First-principles data

Formula & Symmetry & Case & Method & Ionization potential [eV] \\
\hline
trigonal BaCa2MgSi2O8 & P-3 & (0001)-oriented surface & r²SCAN+rVV10 & 5.82 \\